{"compound": "monoclinic PdAu₃Zn₆", "space_group": "P2₁/m", "method": "r²SCAN", "d_NN(Pd–Zn) [angstrom]": 2.63, "d_NN(Au–Zn) [angstrom]": 2.69, "smallest zinc–zinc separation d_min [angstrom]": 2.70}
{"compound": "Ta5Ge3B", "space_group": "P63/mcm", "method": "r²SCAN", "d_NN(Ta–B) [angstrom]": 2.30, "smallest tantalum–tantalum separation d_min [angstrom]": 2.66, "d_NN(Ta–Ge) [angstrom]": 2.69}
{"compound": "tetragonal Ca₂CdN₂", "space_group": "I4/mmm", "method": "r²SCAN", "d_NN(Cd–N) [angstrom]": 2.05, "d_NN(Ca–N) [angstrom]": 2.39}
{"compound": "triclinic (C₄H₄N₂)(C₆H₂O₄Cl₂)", "space_group": "P-1", "method": "r²SCAN+rVV10", "d_NN(H–O) [angstrom]": 1.03, "d_NN(C–H) [angstrom]": 1.08, "d_NN(C–O) [angstrom]": 1.23, "d_NN(C–N) [angstrom]": 1.33, "smallest carbon–carbon separation d_min [angstrom]": 1.36, "d_NN(C–Cl) [angstrom]": 1.72}
{"compound": "orthorhombic ordered CaGa₀.₅Al₀.₅", "space_group": "Cmcm", "method": "r²SCAN", "d_NN(Ga–Al) [angstrom]": 2.68, "d_NN(Ca–Ga) [angstrom]": 3.15}
{"compound": "cubic ordered Hf₀.₇₅Zr₀.₂₅N", "space_group": "Pm-3m", "method": "r²SCAN", "d_NN(Hf–N) [angstrom]": 2.27, "d_NN(Zr–N) [angstrom]": 2.27}
{"compound": "monoclinic KScCrBr₆", "space_group": "C2/c", "method": "r²SCAN+U+rVV10", "d_NN(Cr–Br) [angstrom]": 2.56, "d_NN(Sc–Br) [angstrom]": 2.58, "d_NN(K–Br) [angstrom]": 3.20}
{"compound": "Mn3Cr3Sn2O16", "space_group": "Cm", "method": "r²SCAN+U", "d_NN(Cr–O) [angstrom]": 1.85, "d_NN(Mn–O) [angstrom]": 1.88, "d_NN(Sn–O) [angstrom]": 2.02}